First-principles data

HSE06 hybrid DFT run on ordered CdS0.75Te0.25 (No. 8), -1.5% uniaxial deformation along [100] finished: lowest optical-branch frequency at the BZ center (negative for an imaginary mode) = 34.13 1/cm
LAK run on Al2ZnMo (No. 119) finished: calculated bandgap = 0.00 eV
r2SCAN+D3(BJ) run on SeICl (P1) finished: lowest optical-branch frequency at the BZ center (negative for an imaginary mode) = 32.60 1/cm
r2SCAN meta-GGA run on Al3NiPtRu (No. 99) finished: ρ × λ parallel to the c axis = 32.68 10⁻¹⁶ Ω m²
revTPSS run on Na2ScSbS4 (P2/m) (remark: doubtful: it includes the strain energy of another functional's geometry) finished: formation energy = -1.27 eV atom⁻¹
GW (G0W0 from r2SCAN) run on ordered ZnSe0.75Te0.25 (No. 8) finished: calculated bandgap = 2.16 eV
DFT (PBEsol) run on ordered PbSnSeTe0.5S0.5 (No. 8) finished: polycrystalline shear modulus in the Voigt-Reuss-Hill approximation = 29.73 GPa, Young's modulus (Voigt–Reuss–Hill average) = 75.06 GPa, largest normal-mode wavenumber at the simulation cell's Brillouin-zone center = 169.4 1/cm, alloy formation enthalpy from the C2/m parent compounds PbSnSeTe and PbSnSeS = 5.671 meV/atom, Poisson's ratio (Hill) = 0.263, v_L (polycrystal) = 3.569 km/s
HISS run on Zr4Sn3HfP2 (No. 69) finished: calculated bandgap = 0.00 eV